DFT results

Within r2SCAN+U, La5NiRe3O16 (space group P-1) is found to have a mean Ni spin magnetic moment including the spin polarization it induces of 2 μB. Ba₂SeO₅ (space group I4mm, tetragonal) was studied in DFT-r2SCAN, where its average Bader volume per Ba atom equals 24.5 Å3, its average Bader volume per Se atom equals 8.0 Å3 and its average Bader volume per O atom equals 15.3 Å3.